Within HSE06+BSE, ordered MgSi₀.₅Ge₀.₅N₂ (Pc, no. 7) is found to have a n(589 nm) with excitonic effects of 2.223. Sc₂RhZn (P4/mmm, no. 123) was studied in r2SCAN meta-GGA, where its DOS within ~0.2 eV of EF equals 0.538 states/eV per atom, its ωp ∥ c equals 5.090 eV, its bulk resistivity × MFP, directional mean equals 11.52 10⁻¹⁶ Ω m², its basal-plane ρλ equals 11.49 10⁻¹⁶ Ω m² and its product of resistivity and electron mean free path along the c direction equals 11.57 10⁻¹⁶ Ω m². Rb₂GeF₄Br₂ (I4/mmm, no. 139) ((100) plane strained biaxially by +2.25%, remaining dimensions unchanged) was studied in DFT (PBEsol), where its elastic strain energy equals 2.548 meV/atom and its average of the two in-plane principal stresses (tension taken as positive) equals 0.688 GPa. Within SevenNet-l3i5 (machine-learned potential), LaAgSeTe (R3̄m, no. 166) is found to have a lowest zone-center optical phonon frequency (negative if imaginary) of 22.20 cm⁻¹. Within r2SCAN meta-GGA, lithium hexahydridoplatinate(IV) (Li₂PtH₆) (Fm3̄m, no. 225) ((001) in-plane biaxial strain of +3.6%) is found to have a volume per atom of 9 Å³ per atom. Y₃LuZn₂In₂ (P4̄m2, no. 115) was studied in DFT (PBEsol), where its DOS within ~0.4 eV of EF equals 0.674 states/eV per atom, its Voigt–Reuss–Hill shear modulus equals 35.33 GPa, its Young's modulus (Voigt–Reuss–Hill average) equals 90.42 GPa, its highest phonon frequency at q = 0 for the cell used in the calculation equals 191.1 cm⁻¹, its E_mix (ref. Y₂ZnIn and Lu₂ZnIn, both Fm3̄m) equals 1.454 meV/atom and its Poisson's ratio (Voigt–Reuss–Hill average) equals 0.280. CaPS₂Br (C2/m, no. 12) was studied in rev-vdW-DF2 (remark: without LO-TO splitting), where its top zone-centre optical mode equals 450 cm⁻¹. Nb₂VRh (P4/mmm, no. 123) was studied in DFT-LDA, where its DOS within ~0.2 eV of EF equals 0.908 states/eV per atom and its average Fermi velocity equals 2.902 10⁵ m/s.